First-principles data

According to SevenNet-l3i5 (machine-learned potential), a neutral cadmium-on-aluminum antisite defect in CuCdAlS$_3$ (space group Cm, No. 8) (36-atom cell, from the pure elements) has an energy of formation of 1.6 eV.

At the AM05 level, a neutral indium-on-gallium antisite defect (site 2 of 3) in InGa$_5$Sb$_6$ (space group R3, No. 146) (24-atom cell, from the pure elements) (remark: doubtful: it includes the strain energy of another functional's geometry) shows an energy of formation of 0.2 eV.

At the r2SCAN meta-GGA level, a neutral vacancy on the palladium sublattice in tetragonal PdO (32-atom cell, O-rich) shows an energy of formation of 0.1 eV.

At the optB86b-vdW level, a neutral vacancy on the palladium sublattice (site 1 of 2) in Pd$_2$Ni$_{12}$Ge$_7$ (space group P$\bar{6}$, No. 174) (42-atom cell, from the pure elements) (remark: doubtful: it includes the strain energy of another functional's geometry) shows an energy of formation of 1.2 eV.